MoGd2Ba3O9 (#15) | DFT (r2SCAN) | Mo 4d PDOS per atom integrated over occupied states: 3.4 | centre of gravity of the occupied Mo 4d states with respect to the top of the valence band: -4.14 eV | O 2p PDOS per atom integrated over occupied states: 5.0 | centre of gravity of the occupied O 2p states with respect to the top of the valence band: -1.66 eV
AlNi8Ge2 (#12) | DFT (r2SCAN) | Ni 3d PDOS per atom integrated over occupied states: 8.9 | mean energy of the filled nickel 3d states measured from the Fermi level: -1.95 eV | Al 3p PDOS per atom integrated over occupied states: 2.5 | mean energy of the filled aluminum 3p states measured from the Fermi level: -4.08 eV | Ge 4s PDOS per atom integrated over occupied states: 1.5 | mean energy of the filled germanium 4s states measured from the Fermi level: -9.91 eV
SnIn4CaSe8 (#160) | r²SCAN+rVV10 | Se 4p PDOS per atom integrated over occupied states: 4.6 | mean energy of the filled selenium 4p states measured from the Fermi level: -3.18 eV
SnIr2Nb2Ge (#6) | DFT (r2SCAN) | Nb 4d PDOS per atom integrated over occupied states: 4.1 | centre of gravity of the occupied Nb 4d states with respect to the top of the valence band: -2.24 eV | Ir 5d PDOS per atom integrated over occupied states: 7.9 | centre of gravity of the occupied Ir 5d states with respect to the top of the valence band: -3.11 eV | Sn 5s PDOS per atom integrated over occupied states: 1.3 | centre of gravity of the occupied Sn 5s states with respect to the top of the valence band: -7.88 eV
TlNiAsO4 (R-3) | r²SCAN+U | Tl 6s PDOS per atom integrated over occupied states: 1.9 | centre of gravity of the occupied Tl 6s states with respect to the top of the valence band: -2.73 eV | Tl 6p PDOS per atom integrated over occupied states: 0.5 | centre of gravity of the occupied Tl 6p states with respect to the top of the valence band: -2.49 eV | Ni 3d PDOS per atom integrated over occupied states: 8.2 | centre of gravity of the occupied Ni 3d states with respect to the top of the valence band: -2.30 eV
Cu4GaSn (Cmcm) | DFT (r2SCAN) | Sn 5s PDOS per atom integrated over occupied states: 1.6 | mean energy of the filled tin 5s states measured from the Fermi level: -7.44 eV | Sn 5p PDOS per atom integrated over occupied states: 2.9 | mean energy of the filled tin 5p states measured from the Fermi level: -3.65 eV
CaLa2Ag2 (P4/mbm) | DFT (r2SCAN) | La 5d PDOS per atom integrated over occupied states: 2.4 | mean energy of the filled lanthanum 5d states measured from the Fermi level: -1.35 eV | La 4f PDOS per atom integrated over occupied states: 0.1 | mean energy of the filled lanthanum 4f states measured from the Fermi level: -1.44 eV | Ag 4d PDOS per atom integrated over occupied states: 9.7 | mean energy of the filled silver 4d states measured from the Fermi level: -5.19 eV
Dy3Si2O6Cl5 (#12) | DFT (r2SCAN) | Cl 3p PDOS per atom integrated over occupied states: 5.5 | centre of gravity of the occupied Cl 3p states with respect to the top of the valence band: -1.18 eV
C11H7BF9N3 (#4) | r²SCAN+rVV10 | N 2p PDOS per atom integrated over occupied states: 3.2 | centre of gravity of the occupied N 2p states with respect to the top of the valence band: -5.33 eV | F 2p PDOS per atom integrated over occupied states: 5.4 | centre of gravity of the occupied F 2p states with respect to the top of the valence band: -4.86 eV
perovskite-type Rh3TmB | DFT (r2SCAN) | Tm 5d PDOS per atom integrated over occupied states: 1.9 | mean energy of the filled thulium 5d states measured from the Fermi level: -2.69 eV | Rh 4d PDOS per atom integrated over occupied states: 8.3 | mean energy of the filled rhodium 4d states measured from the Fermi level: -2.63 eV | B 2p PDOS per atom integrated over occupied states: 2.4 | mean energy of the filled boron 2p states measured from the Fermi level: -4.46 eV
Mn3W2Si (#194) | DFT (r2SCAN) | W 5d PDOS per atom integrated over occupied states: 5.0 | mean energy of the filled tungsten 5d states measured from the Fermi level: -2.84 eV | Mn 3d PDOS per atom integrated over occupied states: 5.9 | mean energy of the filled manganese 3d states measured from the Fermi level: -2.28 eV | Si 3p PDOS per atom integrated over occupied states: 3.1 | mean energy of the filled silicon 3p states measured from the Fermi level: -4.58 eV
La2Ca2Sb2N (#139) | r²SCAN+rVV10 | La 5d PDOS per atom integrated over occupied states: 2.0 | mean energy of the filled lanthanum 5d states measured from the Fermi level: -2.63 eV | La 4f PDOS per atom integrated over occupied states: 0.2 | mean energy of the filled lanthanum 4f states measured from the Fermi level: -2.28 eV | Sb 5s PDOS per atom integrated over occupied states: 1.6 | mean energy of the filled antimony 5s states measured from the Fermi level: -9.58 eV
GaCuPdMg (#216) | DFT (r2SCAN) | Pd 4d PDOS per atom integrated over occupied states: 9.5 | mean energy of the filled palladium 4d states measured from the Fermi level: -3.59 eV | Cu 3d PDOS per atom integrated over occupied states: 9.8 | mean energy of the filled copper 3d states measured from the Fermi level: -3.34 eV | Ga 4s PDOS per atom integrated over occupied states: 1.3 | mean energy of the filled gallium 4s states measured from the Fermi level: -7.10 eV
C8H16HgN6S2 (#15) | r²SCAN+rVV10 | H 1s PDOS per atom integrated over occupied states: 0.6 | centre of gravity of the occupied H 1s states with respect to the top of the valence band: -5.42 eV | S 3p PDOS per atom integrated over occupied states: 4.5 | centre of gravity of the occupied S 3p states with respect to the top of the valence band: -1.28 eV
Cu3PdCa2P4 (#115) | DFT (r2SCAN) | Pd 4d PDOS per atom integrated over occupied states: 9.3 | mean energy of the filled palladium 4d states measured from the Fermi level: -3.63 eV | Cu 3d PDOS per atom integrated over occupied states: 9.7 | mean energy of the filled copper 3d states measured from the Fermi level: -3.72 eV | P 3p PDOS per atom integrated over occupied states: 4.1 | mean energy of the filled phosphorus 3p states measured from the Fermi level: -3.96 eV
Sn2Ni21P6 (#225) | DFT (r2SCAN) | Ni 3d PDOS per atom integrated over occupied states: 8.9 | mean energy of the filled nickel 3d states measured from the Fermi level: -2.22 eV | Sn 5s PDOS per atom integrated over occupied states: 1.5 | mean energy of the filled tin 5s states measured from the Fermi level: -8.55 eV | Sn 5p PDOS per atom integrated over occupied states: 3.0 | mean energy of the filled tin 5p states measured from the Fermi level: -4.30 eV